Crystal; Space group; Functional; Result
ordered W0.75Mo0.25S2; P-6m2; DFT (r2SCAN); "mean electronic permittivity 10.90; mean static permittivity 11.0; mean polar phonon 47 meV; mean phonon 36 meV"
O7 Ta1 Y3; Cmcm; DFT (r2SCAN); mean electronic permittivity 4.24